| Compound | System | Method | Remark | E − E(AbA BaB) [meV per unit cell] | Vertical distance between the nearest atomic planes of adjacent layers [Å] | Electrostatic potential difference (vacuum above minus vacuum below) [mV] |
|---|---|---|---|---|---|---|
| a bilayer of H-WSTe (S-W-Te from the bottom) with its upper layer shifted 7/12 of the cell's long diagonal from AbA AcA stacking | sites lettered from the bottom, anions in capitals, AbA BaB is at 1/3 | r2SCAN+rVV10 | not checked against measurements; rough, as the gap is nearly or fully closed | 28.67 | 3.479 | 2702.0 |